Compound; System; Theory; Remark; Adsorption energy of the intact molecule, negative when bound [eV]
bare TiN(100); "tris(methylcyclopentadienyl)yttrium adsorbed on a full inhibitor layer of aniline (bound by aniline → C6H6N* + ½ H2; 4.5 per nm²), 1.78 nm² cell"; r2SCAN+rVV10; not checked against measurements; -0.55
pristine W(110); "HfCl4 adsorbed on a full inhibitor layer of octylphosphonic acid (bound by OctPO3H2 → PC8H18O3* + ½ H2; 5.4 per nm²), 1.48 nm² cell"; rev-vdW-DF2//r2SCAN+rVV10; not checked against measurements; -0.44
pristine Ru(0001); "H2O adsorbed on a full inhibitor layer of butyl(dimethylamino)dimethylsilane (bound by SiMe2(nBu)(NMe2) → SiC8H20N* + ½ H2; 1.9 per nm²), 1.57 nm² cell"; rev-vdW-DF2//r2SCAN+rVV10; r2SCAN+rVV10 missed its lab check on layers' densities and losses; -0.28
amorphous HfO2 with 6.7 OH per nm²; "trimethylgallium adsorbed on a full inhibitor layer of butanethiol (bound by BuSH + OH* → C4H9S* + H2O; 3.3 per nm²), 1.19 nm² cell"; HSE06-D3(BJ)//r2SCAN+rVV10; "not checked against measurements; one patch of a glass that a learned potential made"; -1.04
Mo(110)-(2×1)-O (0.5 ML, threefold hollow sites); "MoCl5 adsorbed on a full inhibitor layer of aniline (bound by aniline → C6H6N* + ½ H2; 3.9 per nm²), less one molecule per cell,, 1.82 nm² cell"; rev-vdW-DF2//r2SCAN+rVV10; "not checked against measurements; the adsorbed precursor is ionized, so this holds only at about one per cell"; -1.04
pristine Cu(111); "dicarbonyl(cyclopentadienyl)(ethyl)ruthenium adsorbed on a full inhibitor layer of aniline (bound by aniline → C6H6N* + ½ H2; 5.4 per nm²), 1.48 nm² cell"; rev-vdW-DF2//r2SCAN+rVV10; not checked against measurements; -0.43
amorphous SiO2 with 4.1 OH/nm²; "bis(N,N'-diisopropylacetamidinato)cobalt adsorbed on a full inhibitor layer of (dimethylamino)trimethylsilane (bound by SiMe3(NMe2) + H* → SiC3H9* + C2H7N; 2.8 per nm²), 1.45 nm² cell"; ωB97M-V//r2SCAN+rVV10; "not checked against measurements; one patch of a glass that a learned potential made; the slab has a lower form"; -0.96
amorphous Al2O3 slab terminated by 7.2 F per nm²; MoCl5 adsorbed, 1.11 nm² cell; optB88-vdW//r2SCAN+rVV10; "not checked against measurements; includes a rearrangement of the surface; one patch of a glass that a learned potential made; the adsorbed molecule has a nearly broken bond; the slab has a lower form"; -1.62